{"formula": "ScAu8Ga2", "sg": "C2/m", "xc": "r2SCAN meta-GGA", "Re(ε) at 633 nm": -11, "imaginary permittivity ε″ at 633 nm": 28}
{"formula": "CuAu4", "sg": "I4/mmm", "xc": "r2SCAN meta-GGA", "Re(ε) at 633 nm": -9.4, "imaginary permittivity ε″ at 633 nm": 5.0}
{"formula": "Ba8PdPt2In", "sg": "P2/m", "xc": "r2SCAN meta-GGA", "Re(ε) at 633 nm": -7.0, "imaginary permittivity ε″ at 633 nm": 10}
{"formula": "Ni31Si12", "sg": "P321", "xc": "r2SCAN meta-GGA", "Re(ε) at 633 nm": -5.8, "imaginary permittivity ε″ at 633 nm": 17}
{"formula": "SrRhSb", "sg": "Pnma", "xc": "r2SCAN meta-GGA", "Re(ε) at 633 nm": -0.31, "imaginary permittivity ε″ at 633 nm": 6.9}
{"formula": "BaIr2B2", "sg": "I4/mmm", "xc": "r2SCAN meta-GGA", "Re(ε) at 633 nm": 6.7, "imaginary permittivity ε″ at 633 nm": 8.9}
{"formula": "VAsP", "sg": "C2/m", "xc": "r2SCAN meta-GGA", "Re(ε) at 633 nm": 20, "imaginary permittivity ε″ at 633 nm": 17}
{"formula": "InTiSe2", "sg": "P-6m2", "xc": "r2SCAN meta-GGA", "Re(ε) at 633 nm": 2.0, "imaginary permittivity ε″ at 633 nm": 12}
{"formula": "Sc2ZrPd4Si4", "sg": "Immm", "xc": "r2SCAN meta-GGA", "Re(ε) at 633 nm": 3.1, "imaginary permittivity ε″ at 633 nm": 19}
{"formula": "La3Ni2Ir7", "sg": "R-3m", "xc": "r2SCAN meta-GGA", "Re(ε) at 633 nm": -9.7, "imaginary permittivity ε″ at 633 nm": 33}
{"formula": "Sc4Hf3NbN8", "sg": "R-3m", "xc": "r2SCAN meta-GGA", "Re(ε) at 633 nm": -7.4, "imaginary permittivity ε″ at 633 nm": 2.5}
{"formula": "TbCoSi3", "sg": "I4mm", "xc": "r2SCAN meta-GGA", "Re(ε) at 633 nm": 1.7, "imaginary permittivity ε″ at 633 nm": 28}
{"formula": "YPo", "sg": "Fm-3m", "xc": "r2SCAN+rVV10", "Re(ε) at 633 nm": -1.2, "imaginary permittivity ε″ at 633 nm": 3.4}
{"formula": "Mg5Zr", "sg": "P4/mmm", "xc": "r2SCAN meta-GGA", "Re(ε) at 633 nm": -28, "imaginary permittivity ε″ at 633 nm": 30}
{"formula": "La3Ir2Pd2Sn4", "sg": "Immm", "xc": "r2SCAN meta-GGA", "Re(ε) at 633 nm": 3.5, "imaginary permittivity ε″ at 633 nm": 15}
{"formula": "TiNiAuAl", "sg": "F-43m", "xc": "r2SCAN meta-GGA", "Re(ε) at 633 nm": 6.9, "imaginary permittivity ε″ at 633 nm": 14}
{"formula": "Sr2RhIrGe2", "sg": "Ibam", "xc": "r2SCAN+rVV10", "Re(ε) at 633 nm": 0.20, "imaginary permittivity ε″ at 633 nm": 16}
{"formula": "ordered Ba0.75Sr0.25", "sg": "P4/mmm", "xc": "r2SCAN meta-GGA", "Re(ε) at 633 nm": -4.5, "imaginary permittivity ε″ at 633 nm": 7.1}
{"formula": "SrMgAg2Ge", "sg": "Imm2", "xc": "r2SCAN meta-GGA", "Re(ε) at 633 nm": -0.80, "imaginary permittivity ε″ at 633 nm": 15}
{"formula": "Sr2LaSi4", "sg": "Immm", "xc": "r2SCAN meta-GGA", "Re(ε) at 633 nm": 1.8, "imaginary permittivity ε″ at 633 nm": 7.7}
{"formula": "LuNi4B", "sg": "P6/mmm", "xc": "r2SCAN meta-GGA", "Re(ε) at 633 nm": -5.7, "imaginary permittivity ε″ at 633 nm": 26}
{"formula": "AuZn2", "sg": "I4/mmm", "xc": "r2SCAN meta-GGA", "Re(ε) at 633 nm": -21, "imaginary permittivity ε″ at 633 nm": 9.8}
{"formula": "V6PtGa", "sg": "Pm-3", "xc": "r2SCAN meta-GGA", "Re(ε) at 633 nm": -6.8, "imaginary permittivity ε″ at 633 nm": 36}
{"formula": "NdAgSn", "sg": "P63mc", "xc": "r2SCAN meta-GGA", "Re(ε) at 633 nm": 2.3, "imaginary permittivity ε″ at 633 nm": 28}
{"formula": "FeRuRhSn", "sg": "F-43m", "xc": "r2SCAN meta-GGA", "Re(ε) at 633 nm": 8.4, "imaginary permittivity ε″ at 633 nm": 27}
{"formula": "CaPt2Al3", "sg": "C2/m", "xc": "r2SCAN meta-GGA", "Re(ε) at 633 nm": -13, "imaginary permittivity ε″ at 633 nm": 11}
{"formula": "VMnRuZn", "sg": "F-43m", "xc": "r2SCAN meta-GGA", "Re(ε) at 633 nm": 7.5, "imaginary permittivity ε″ at 633 nm": 22}
{"formula": "HfGa", "sg": "Pbcm", "xc": "r2SCAN meta-GGA", "Re(ε) at 633 nm": 2.6, "imaginary permittivity ε″ at 633 nm": 21}
{"formula": "BaRhZn2Ge", "sg": "P4/mmm", "xc": "r2SCAN meta-GGA", "Re(ε) at 633 nm": 8.4, "imaginary permittivity ε″ at 633 nm": 14}
{"formula": "Sc3Ni4Ge4", "sg": "Immm", "xc": "r2SCAN meta-GGA", "Re(ε) at 633 nm": 6.1, "imaginary permittivity ε″ at 633 nm": 20}
{"formula": "La3Pd4Zn2", "sg": "C2/m", "xc": "r2SCAN meta-GGA", "Re(ε) at 633 nm": -5.1, "imaginary permittivity ε″ at 633 nm": 13}
{"formula": "La5Ni2Ge5", "sg": "C2/m", "xc": "r2SCAN meta-GGA", "Re(ε) at 633 nm": 3.0, "imaginary permittivity ε″ at 633 nm": 16}